Simulation summary

Q: What does PBEsol give for the Ni_{Pt} defect (site 3 of 3) in Pt5Au in P4/mmm (5% Ni doping)?
A: The spin polarisation near the Fermi level is -7.17 %, the total spin magnetic moment of the cell is 1.857 μB and the largest local magnetic moment (spin contribution) is 0.784 μB.

Q: What does PBEsol give for MgCr5TeSe7 in R3m?
A: The spin polarisation near the Fermi level is 97.49 %, the largest local magnetic moment (spin contribution) is 3.530 μB and the ΔH_mix relative to MgCr5Te8 (F-43m) and MgCr5Se8 (F-43m) is 12.78 meV atom⁻¹.

Q: What does PBEsol give for the (110) surface of MnNi2Ga3 in P4/mmm (7.7 Å film)?
A: The spin polarisation near the Fermi level is -8.65 % and the largest local magnetic moment (spin contribution) is 3.185 μB.

Task: estimate the r2SCAN result for the (11-20) face of Rh3NiGa2 in P-3m1 (4.2 Å thick layer).
Answer: spin polarisation near the Fermi level -33.82 % and largest local magnetic moment (spin contribution) 1.043 μB

Task: estimate the r2SCAN result for a (111) film of Mn3Rh (about 8 Å thick, with Fe for the outermost Mn).
Answer: spin polarisation near the Fermi level -19.69 % and largest local magnetic moment (spin contribution) 3.082 μB

Task: estimate the PBEsol result for the (100) face of Co2PtNi in I4/mmm (3.6 Å thick layer).
Answer: spin polarisation near the Fermi level -77.01 % and largest local magnetic moment (spin contribution) 1.967 μB

Q: What does PBEsol give for the (110) face of CoPtCu2 in P4mm (3.8 Å thick layer) (remark: doubtful)?
A: The spin polarisation near the Fermi level is -53.40 %.

Task: estimate the r2SCAN result for Co substituting for Ti in TiS in P63/mmc (1 in 18).
Answer: spin polarisation near the Fermi level 1.54 % and largest local magnetic moment (spin contribution) 1.885 μB